DFT results

r²SCAN+D3(BJ) run on Mg5TiIr6(001) surface (Immm, no. 71), 13.0 Å thick film finished: work function = 4.18 eV